Relaxed structures from a DFT study of the Ga vacancy at the As core of the Frank partial of vacancy type in GaAs (F-43m)

They can include metastable forms and reference structures, such as a clean host or a free molecule. Learned potentials proposed many of the starting structures, and made any amorphous part.

The defect in the dipole's cell (As308Ga307, net moment 1 μB), relaxed in r2SCAN:
615
Lattice="21.3215 -21.2769 -1.8854 20.0624 21.2769 1.9412 0 0 16.0337" pbc="T T T"
Ga 10.258 -3.688 -0.069
Ga 23.992 -14.374 0.03
As 19.396 -8.504 0.049
Ga 14.819 -7.395 0.043
Ga 7.86 -6.679 0.023
As 21.717 -5.32 0.043
As 14.841 -4.955 0.038
Ga 24.022 -4.562 0.043
Ga 17.19 -4.333 0.043
As 7.894 -4.216 0.01
Ga 3.343 -3.004 0.01
As 24.096 -2.125 0.03
Ga 29.525 -1.682 0.031
Ga 19.548 -1.175 0.043
Ga 26.357 -1.232 0.015
Ga 12.61 -0.728 0.029
As 3.471 -0.532 0.016
As 37.715 -0.336 0.036
As 19.109 -18.338 0.077
Ga 21.499 -17.586 0.075
As 21.614 -15.125 0.052
Ga 16.96 -14.104 0.061
As 24.025 -11.902 0.051
As 17.022 -11.638 0.056
Ga 26.366 -11.095 0.054
Ga 19.374 -10.957 0.054
Ga 12.44 -10.421 0.061
As 26.32 -8.619 0.051
As 12.454 -7.967 0.069
Ga 21.724 -7.769 0.05
Ga 28.528 -7.571 0.07
As 33.114 -7.347 0.08
Ga 35.318 -6.195 0.067
As 28.506 -5.173 0.053
Ga 30.551 -3.852 0.059
As 35.297 -3.686 0.058
Ga 37.656 -2.825 0.051
As 17.229 -1.908 0.052
As 12.623 1.624 0.779
As 13.948 7.738 1.815
Ga 27.534 -14.427 1.911
Ga 16.231 8.603 1.901
As 16.336 11.051 1.949
As 18.648 14.323 1.95
As 21.039 17.545 1.945
As 25.146 -15.176 2.044
As 27.563 -11.861 2.046
As 8.963 -7.592 2.036
Ga 11.312 -6.989 2.043
As 11.319 -4.503 2.04
Ga 20.617 -4.465 2.049
Ga 13.72 -4.113 2.044
As 4.488 -3.877 2.018
Ga 6.871 -3.224 2.026
As 20.678 -2.025 2.039
As 27.714 -1.945 2.044
As 13.674 -1.7 2.042
Ga 22.99 -1.264 2.039
Ga 16.059 -1.064 2.029
As 7.122 -0.734 2.023
As 34.067 -0.284 2.033
Ga 4.763 0.25 1.999
Ga 38.954 0.462 2.039
Ga 31.868 1 2.019
As 22.97 1.166 2.022
As 16.202 1.336 2.022
Ga 25.281 1.939 2.019
Ga 18.484 2.108 2.013
As 4.911 2.723 1.981
As 32.154 3.479 2.007
Ga 7.266 3.566 1.992
Ga 34.541 4.034 2.01
As 25.283 4.347 2.001
As 18.472 4.537 1.98
Ga 27.632 4.914 2.001
Ga 13.762 5.333 2.017
Ga 20.778 5.298 1.985
As 7.59 6.009 1.952
As 34.661 6.518 1.997
As 27.72 7.346 1.986
As 20.823 7.735 1.964
Ga 30.102 7.848 1.99
Ga 23.144 8.462 1.975
As 30.132 10.303 1.982
As 23.186 10.903 1.965
Ga 11.79 11.474 1.989
Ga 25.527 11.576 1.971
Ga 18.634 11.865 1.956
As 25.558 14.019 1.96
Ga 20.983 15.088 1.954
As 22.671 -18.422 2.088
Ga 17.943 -17.487 2.08
As 18.081 -15.01 2.064
Ga 20.45 -14.286 2.058
As 20.511 -11.821 2.058
As 13.563 -11.345 2.055
Ga 22.858 -11.069 2.052
Ga 15.917 -10.723 2.06
Ga 29.723 -10.563 2.108
As 22.864 -8.605 2.055
As 15.935 -8.269 2.057
As 29.773 -8.104 2.071
Ga 25.178 -7.794 2.054
Ga 18.286 -7.629 2.055
Ga 31.902 -6.719 2.075
As 25.161 -5.337 2.05
As 18.298 -5.188 2.05
Ga 27.405 -4.374 2.059
As 31.886 -4.216 2.066
Ga 34.062 -2.899 2.055
As 9.788 9.982 2.146
As 11.301 4.986 2.158
As 10.477 7.653 3.185
As 12.624 1.636 3.27
Ga 12.76 8.415 3.817
Ga 14.97 2.186 3.925
As 15.058 4.579 3.947
As 17.381 7.803 3.914
As 17.515 17.617 3.944
Ga 19.879 18.399 3.946
As 19.966 20.872 3.931
Ga 23.965 -14.366 4.048
Ga 26.341 -11.086 4.035
Ga 12.448 -10.407 4.043
As 12.458 -7.951 4.024
Ga 7.864 -6.667 4.044
Ga 17.187 -4.32 4.049
As 7.9 -4.198 4.046
Ga 3.345 -2.989 4.017
As 17.222 -1.894 4.021
Ga 29.524 -1.687 4.012
Ga 19.542 -1.166 4.025
As 3.479 -0.512 3.992
As 37.71 -0.342 4.042
Ga 1.153 0.386 3.981
As 30.528 0.503 4.029
Ga 35.361 0.529 4.029
As 26.382 1.142 4.04
As 19.524 1.267 4.045
Ga 21.833 2.011 4.02
As 8.504 2.6 3.975
As 35.62 3.056 4.02
Ga 10.905 3.394 4.015
Ga 3.739 3.627 3.963
As 28.725 4.11 4.026
As 21.88 4.445 3.996
Ga 31.116 4.473 4.024
Ga 24.194 5.178 4.017
Ga 17.347 5.373 3.97
As 31.215 6.929 4.001
Ga 33.582 7.472 4.005
As 24.259 7.607 3.979
Ga 26.603 8.257 3.968
Ga 19.694 8.583 3.958
As 26.645 10.689 3.969
As 12.986 10.826 3.975
As 19.757 11.029 3.965
Ga 29.021 11.226 3.983
Ga 15.203 11.841 3.962
Ga 22.081 11.778 3.97
As 22.12 14.232 3.961
As 15.183 14.305 3.956
Ga 24.471 14.934 3.969
Ga 17.495 15.153 3.954
As 19.108 -18.341 4.09
Ga 21.497 -17.589 4.091
As 21.6 -15.126 4.07
Ga 16.963 -14.109 4.069
As 24.009 -11.898 4.061
As 17.026 -11.643 4.063
Ga 19.38 -10.959 4.066
As 26.316 -8.615 4.061
As 19.401 -8.506 4.062
Ga 21.731 -7.774 4.064
Ga 28.53 -7.578 4.083
Ga 14.82 -7.373 4.063
As 33.087 -7.395 4.074
Ga 35.293 -6.222 4.067
As 21.721 -5.324 4.057
As 28.505 -5.179 4.067
As 14.835 -4.928 4.066
Ga 24.027 -4.57 4.061
Ga 30.549 -3.857 4.073
Ga 10.263 -3.658 4.142
As 35.286 -3.704 4.055
Ga 37.646 -2.835 4.059
As 24.096 -2.131 4.052
Ga 26.356 -1.239 4.058
Ga 12.639 -0.701 4.057
Ga 8.23 0.105 4.112
As 10.326 -1.232 4.772
Ga 28.6 1.822 4.788
Ga 9.542 7.561 5.569
As 7.396 6.166 5.849
As 13.905 7.568 5.821
Ga 16.189 8.528 5.909
Ga 11.716 11.403 5.947
Ga 27.523 -14.34 6
As 8.982 -7.599 6.042
As 11.406 -4.675 6.05
As 4.469 -3.876 6.023
Ga 6.831 -3.188 6.038
As 20.642 -2.029 6.044
Ga 22.959 -1.273 6.047
Ga 16.172 -1.006 6.031
As 6.912 -0.659 6.047
As 34.125 -0.32 6.042
Ga 4.659 0.328 6.003
Ga 38.958 0.457 6.048
Ga 31.926 0.874 6.031
As 22.919 1.157 6.025
As 15.993 1.401 6.042
Ga 25.201 1.903 6.028
Ga 18.34 2.126 6.022
As 4.95 2.809 5.966
As 32.151 3.412 6.017
Ga 7.374 3.615 5.957
Ga 34.527 4.023 6.023
As 25.316 4.332 6.008
As 18.453 4.551 5.992
Ga 27.652 5.049 6.006
Ga 13.839 5.119 5.976
Ga 20.766 5.289 5.995
As 34.662 6.509 6.012
As 27.707 7.445 5.992
As 20.828 7.73 5.958
Ga 30.106 7.868 5.998
Ga 23.148 8.467 5.976
As 9.601 10.045 5.967
As 30.142 10.32 5.99
As 23.193 10.906 5.975
As 16.307 10.994 5.962
Ga 25.538 11.562 5.981
Ga 18.611 11.842 5.97
As 25.567 14.013 5.974
As 18.637 14.306 5.96
Ga 20.976 15.083 5.962
As 21.038 17.543 5.951
As 22.695 -18.415 6.096
Ga 17.942 -17.485 6.09
As 25.159 -15.165 6.055
As 18.082 -15.007 6.079
Ga 20.452 -14.283 6.079
As 20.519 -11.819 6.075
As 27.525 -11.825 6.065
As 13.553 -11.324 6.061
Ga 22.868 -11.068 6.076
Ga 15.917 -10.734 6.065
Ga 29.71 -10.61 6.081
As 22.874 -8.606 6.074
As 15.937 -8.285 6.057
As 29.785 -8.145 6.081
Ga 25.193 -7.806 6.08
Ga 18.283 -7.629 6.063
Ga 11.365 -7.106 6.053
Ga 31.899 -6.739 6.075
As 25.17 -5.347 6.071
As 18.29 -5.189 6.055
Ga 20.609 -4.467 6.056
Ga 27.426 -4.41 6.093
As 31.889 -4.231 6.074
Ga 13.728 -3.984 6.055
Ga 34.075 -2.925 6.062
As 27.733 -1.972 6.069
As 13.82 -1.521 6.061
As 12.043 3.47 6.175
As 10.366 -1.202 7.301
Ga 28.598 1.82 7.261
As 10.672 6.899 7.635
Ga 10.271 -3.633 7.949
Ga 8.32 0.196 7.915
As 17.406 7.791 7.916
Ga 12.799 8.229 7.858
As 12.893 10.696 7.938
Ga 15.126 11.778 7.949
As 17.507 17.604 7.95
As 19.987 20.874 7.942
Ga 14.819 -7.385 8.048
Ga 7.871 -6.666 8.037
As 14.838 -4.945 8.034
As 7.914 -4.197 8.018
Ga 3.354 -2.972 8.025
Ga 29.523 -1.699 8.048
Ga 26.351 -1.242 8.048
As 3.492 -0.489 8.031
Ga 1.16 0.391 8.016
As 30.522 0.497 8.029
As 26.382 1.14 8.024
As 19.528 1.268 8.002
Ga 21.834 2.013 8.023
As 8.576 2.801 7.974
As 35.621 3.051 8.027
Ga 3.775 3.636 7.975
As 28.723 4.116 7.994
Ga 10.685 4.383 7.977
As 21.878 4.447 8.004
As 15.076 4.542 8.014
Ga 31.115 4.474 8.003
Ga 24.192 5.181 7.992
Ga 17.355 5.361 8.014
As 31.214 6.93 8.001
Ga 33.578 7.487 8.008
As 24.255 7.609 7.986
Ga 26.6 8.254 8.011
Ga 19.712 8.579 7.951
As 26.646 10.686 7.995
As 19.759 11.026 7.971
Ga 29.019 11.224 7.993
Ga 22.082 11.779 7.976
As 22.118 14.232 7.968
As 15.152 14.263 7.955
Ga 24.467 14.935 7.971
Ga 17.473 15.134 7.958
Ga 19.878 18.397 7.953
As 19.116 -18.337 8.094
Ga 21.509 -17.583 8.096
As 21.623 -15.122 8.084
Ga 24 -14.365 8.084
Ga 16.962 -14.103 8.081
As 24.027 -11.899 8.091
As 17.028 -11.637 8.074
Ga 26.363 -11.094 8.104
Ga 19.382 -10.955 8.077
Ga 12.441 -10.417 8.075
As 26.339 -8.627 8.095
As 19.401 -8.502 8.07
As 12.455 -7.961 8.081
Ga 21.731 -7.771 8.076
Ga 28.585 -7.653 8.134
As 33.086 -7.429 8.069
Ga 35.288 -6.239 8.075
As 21.719 -5.321 8.064
As 28.539 -5.236 8.1
Ga 24.026 -4.57 8.072
Ga 17.183 -4.315 8.054
Ga 30.556 -3.868 8.085
As 35.285 -3.716 8.069
Ga 37.644 -2.842 8.067
As 24.089 -2.13 8.053
As 17.215 -1.889 8.058
Ga 19.535 -1.165 8.053
Ga 12.68 -0.596 8.062
As 37.709 -0.347 8.055
Ga 35.36 0.524 8.053
Ga 14.911 2.14 8.16
As 12.559 1.734 8.843
Ga 9.462 7.533 9.653
As 7.376 6.135 9.906
As 14.068 7.685 9.867
Ga 16.319 8.601 9.925
As 9.598 9.987 9.946
Ga 11.723 11.359 9.944
As 8.965 -7.594 10.047
As 11.323 -4.502 10.049
As 4.503 -3.863 10.024
Ga 6.888 -3.201 10.017
As 13.689 -1.726 10.039
As 7.162 -0.693 9.988
As 34.064 -0.293 10.048
Ga 4.807 0.291 10.008
Ga 31.866 0.993 10.036
As 22.963 1.171 10.032
As 16.224 1.34 10.041
Ga 25.274 1.945 10.032
Ga 18.497 2.107 10.033
As 4.97 2.789 9.995
As 32.153 3.474 10.023
Ga 7.376 3.565 9.973
Ga 34.54 4.033 10.026
As 25.277 4.351 10.016
As 18.481 4.536 10.018
Ga 27.628 4.914 10.017
Ga 13.978 5.286 10.036
Ga 20.783 5.3 10.012
As 34.663 6.517 10.014
As 27.718 7.346 10.001
As 20.826 7.738 9.969
Ga 30.101 7.848 10.006
Ga 23.146 8.467 9.985
As 30.134 10.303 9.997
As 23.195 10.908 9.981
As 16.316 11.042 9.956
Ga 25.535 11.582 9.987
Ga 18.622 11.869 9.967
As 25.57 14.028 9.976
As 18.645 14.324 9.964
Ga 20.985 15.096 9.969
As 21.047 17.555 9.96
As 22.693 -18.419 10.102
Ga 17.945 -17.486 10.095
As 25.19 -15.186 10.094
As 18.085 -15.008 10.084
Ga 27.58 -14.408 10.092
Ga 20.457 -14.285 10.088
As 27.565 -11.89 10.129
As 20.52 -11.82 10.085
As 13.562 -11.345 10.068
Ga 22.871 -11.069 10.097
Ga 29.803 -10.793 10.145
Ga 15.916 -10.72 10.072
As 22.876 -8.606 10.084
As 15.932 -8.265 10.065
As 29.845 -8.276 10.148
Ga 25.196 -7.807 10.098
Ga 18.281 -7.623 10.068
Ga 11.313 -6.987 10.054
Ga 31.913 -6.77 10.081
As 25.171 -5.348 10.079
As 18.29 -5.181 10.06
Ga 20.609 -4.459 10.063
Ga 27.431 -4.42 10.094
As 31.897 -4.255 10.076
Ga 13.728 -4.124 10.05
Ga 34.062 -2.914 10.066
As 20.665 -2.018 10.05
As 27.713 -1.979 10.067
Ga 22.976 -1.259 10.053
Ga 16.06 -1.059 10.058
Ga 38.955 0.463 10.052
As 11.57 4.734 10.35
As 12.736 1.489 11.367
As 10.864 6.82 11.502
Ga 12.88 8.295 11.863
As 19.966 20.872 11.945
As 12.457 -7.958 12.035
As 7.895 -4.209 12.044
Ga 3.35 -2.99 12.018
As 17.224 -1.899 12.046
Ga 29.527 -1.703 12.027
Ga 19.542 -1.168 12.047
As 3.486 -0.513 11.978
Ga 1.161 0.387 11.99
As 30.527 0.492 12.044
Ga 35.361 0.527 12.042
As 26.38 1.143 12.047
Ga 21.84 2.013 12.039
Ga 15.028 2.151 11.979
As 8.54 2.531 11.991
As 35.621 3.055 12.034
Ga 3.773 3.615 12.001
As 28.724 4.107 12.039
As 21.882 4.447 12.022
Ga 31.115 4.473 12.037
Ga 24.196 5.182 12.036
Ga 17.367 5.364 12.026
As 31.212 6.928 12.016
Ga 33.58 7.473 12.019
As 24.256 7.61 11.994
As 17.423 7.796 11.952
Ga 26.601 8.257 11.983
Ga 19.726 8.582 11.978
As 12.891 10.745 11.97
As 26.647 10.689 11.985
As 19.759 11.031 11.972
Ga 29.022 11.225 11.997
Ga 15.138 11.788 11.959
Ga 22.084 11.784 11.981
As 22.127 14.239 11.973
As 15.157 14.27 11.965
Ga 24.479 14.944 11.979
Ga 17.477 15.136 11.966
As 17.507 17.605 11.957
Ga 19.875 18.396 11.959
As 19.113 -18.337 12.102
Ga 21.504 -17.59 12.105
As 21.622 -15.127 12.091
Ga 24.001 -14.379 12.103
Ga 16.958 -14.107 12.084
As 24.037 -11.908 12.1
As 17.021 -11.64 12.077
Ga 26.381 -11.107 12.139
Ga 19.374 -10.957 12.082
Ga 12.446 -10.411 12.056
As 26.345 -8.636 12.105
As 19.394 -8.503 12.073
Ga 21.723 -7.769 12.078
Ga 28.595 -7.666 12.142
Ga 14.82 -7.383 12.078
As 33.11 -7.337 12.098
Ga 7.86 -6.676 12.051
Ga 35.318 -6.193 12.084
As 21.713 -5.32 12.068
As 28.545 -5.245 12.096
As 14.837 -4.944 12.077
Ga 24.018 -4.564 12.071
Ga 17.185 -4.324 12.067
Ga 30.56 -3.873 12.08
As 35.297 -3.687 12.071
Ga 37.656 -2.826 12.073
As 24.087 -2.126 12.06
Ga 26.348 -1.239 12.06
Ga 12.668 -0.815 12.091
As 37.714 -0.336 12.056
Ga 8.227 0.045 12.111
As 19.535 1.265 12.065
Ga 10.997 3.076 12.088
As 15.075 4.547 12.06
Ga 10.261 -3.691 12.154
As 10.328 -1.274 12.79
Ga 28.6 1.817 12.798
Ga 9.984 6.26 13.75
As 7.478 5.91 13.928
As 14.004 7.652 13.911
As 4.454 -3.895 14.033
Ga 6.817 -3.235 14.042
As 6.883 -0.725 14.034
Ga 4.629 0.265 14.02
Ga 31.927 0.877 14.043
As 22.923 1.159 14.043
Ga 25.205 1.905 14.039
As 4.935 2.724 14.003
Ga 7.356 3.437 14
As 32.15 3.413 14.03
Ga 34.526 4.024 14.036
As 25.321 4.333 14.023
As 18.461 4.544 14.041
Ga 27.656 5.05 14.02
Ga 13.828 5.237 14.039
Ga 20.774 5.29 14.027
As 34.659 6.51 14.026
As 27.704 7.445 14.007
As 20.834 7.73 13.988
Ga 30.104 7.868 14.013
Ga 23.153 8.465 13.998
Ga 16.272 8.569 13.951
As 30.14 10.318 14.006
As 23.19 10.904 13.988
As 16.312 11.026 13.965
Ga 11.801 11.499 14.011
Ga 25.535 11.558 13.994
Ga 18.616 11.858 13.971
As 25.563 14.008 13.986
As 18.642 14.318 13.971
Ga 20.981 15.088 13.973
As 21.043 17.548 13.962
As 22.687 -18.424 14.11
Ga 17.942 -17.485 14.104
As 25.228 -15.192 14.078
As 18.077 -15.007 14.09
Ga 20.446 -14.285 14.088
As 27.605 -11.929 14.12
As 20.512 -11.82 14.085
As 13.55 -11.325 14.077
Ga 22.861 -11.066 14.089
Ga 15.912 -10.735 14.082
As 22.866 -8.602 14.081
As 15.933 -8.287 14.076
Ga 25.181 -7.793 14.086
As 8.975 -7.603 14.057
Ga 18.279 -7.633 14.078
Ga 11.361 -7.129 14.068
Ga 31.904 -6.731 14.115
As 25.165 -5.336 14.073
As 18.289 -5.194 14.071
As 11.407 -4.705 14.064
Ga 20.606 -4.468 14.071
Ga 27.42 -4.392 14.07
As 31.893 -4.221 14.091
Ga 13.736 -4.035 14.081
Ga 34.08 -2.917 14.08
As 20.646 -2.03 14.061
As 27.735 -1.959 14.054
As 13.832 -1.583 14.098
Ga 22.961 -1.27 14.061
Ga 16.182 -1.035 14.07
As 34.128 -0.315 14.058
Ga 38.965 0.462 14.061
As 16.032 1.375 14.079
Ga 18.373 2.118 14.053
As 11.49 4.329 14.139
As 9.802 10.034 14.122
Ga 27.68 -14.489 14.153
Ga 29.81 -10.744 14.219
As 29.836 -8.215 14.178
As 10.31 -1.268 15.315
Ga 28.599 1.827 15.272
As 10.345 7.99 15.411
Ga 12.756 8.459 15.811
Ga 8.218 0.061 15.959
Ga 1.155 0.385 16.032
As 30.525 0.51 16.043
As 26.384 1.148 16.035
As 19.54 1.258 16.033
Ga 21.844 2.008 16.048
As 35.62 3.055 16.042
Ga 3.765 3.613 16.003
As 28.725 4.12 16.009
As 21.891 4.442 16.026
Ga 31.117 4.475 16.018
Ga 24.202 5.178 16.011
Ga 17.31 5.368 16.03
As 31.213 6.931 16.017
Ga 33.576 7.487 16.024
As 24.256 7.606 16.008
As 17.409 7.798 15.966
Ga 26.601 8.252 16.03
Ga 19.716 8.578 15.985
As 26.64 10.683 16.011
As 12.994 10.866 16
As 19.752 11.025 15.98
Ga 29.013 11.221 16.009
Ga 22.076 11.772 15.989
Ga 15.21 11.863 15.978
As 22.109 14.225 15.982
As 15.189 14.326 15.976
Ga 24.457 14.92 15.984
Ga 17.503 15.165 15.976
As 17.523 17.627 15.966
Ga 19.891 18.406 15.967
As 19.994 20.879 15.952
Ga 35.363 0.529 16.069
As 8.479 2.552 16.065
As 14.991 4.579 16.067
Ga 14.969 2.185 16.155
Ga 10.851 3.378 16.309
